Calculated properties

- PdFe2 [P-3m1]: DFT (PBE) DOS within ~0.2 eV of E<sub>F</sub> 1.126 states/eV per atom, Fermi velocity averaged over the Fermi surface 2.585 10⁵ m/s, spin polarization ratio near the Fermi energy -73.77 %, maximum local spin moment 2.851 μB
- SnReSe4 [P-3m1], at 2 GPa: rev-vdW-DF2 DOS within ~0.2 eV of E<sub>F</sub> 0.459 states/eV per atom, spin polarization ratio near the Fermi energy 52.43 %, maximum local spin moment 0.863 μB
- ZrTaNb<sub>2</sub>N<sub>4</sub> [#187], -1.5% [0001] uniaxial strain: r2SCAN+rVV10 DOS within ~0.2 eV of E<sub>F</sub> 0.239 states/eV per atom
- Hf2Ni2GeSi3 [Pm]: DFT-LDA DOS within ~0.2 eV of E<sub>F</sub> 0.470 states/eV per atom
- ZrTiCoSi<sub>2</sub> [#119]: SCAN DOS within ~0.2 eV of E<sub>F</sub> 0.564 states/eV per atom, spin polarization ratio near the Fermi energy 52.46 %, maximum local spin moment 1.242 μB
- La<sub>3</sub>GaN<sub>4</sub> [#221]: DFT (PBEsol) DOS within ~0.2 eV of E<sub>F</sub> 0.350 states/eV per atom, G<sub>H</sub> 43.59 GPa, Hill Young's modulus E<sub>H</sub> 117.7 GPa, elastic stiffness coefficient c<sub>11</sub> 168.1 GPa, elastic stiffness coefficient c<sub>12</sub> 111.5 GPa, elastic stiffness coefficient c<sub>44</sub> 58.26 GPa
- In<sub>2</sub>PSb [#160], +2.4% strain along [1-100], no Poisson relaxation: DFT (PBE) DOS within ~0.2 eV of E<sub>F</sub> 0.062 states/eV per atom, strain energy per atom 4.155 meV atom⁻¹, longitudinal stress in uniaxial tension (+) or compression (−) 1.754 GPa
- Ba<sub>2</sub>MnNiO<sub>6</sub> [#123]: r2SCAN meta-GGA DOS within ~0.2 eV of E<sub>F</sub> 0.728 states/eV per atom, spin polarization ratio near the Fermi energy -3.99 %, maximum local spin moment 2.763 μB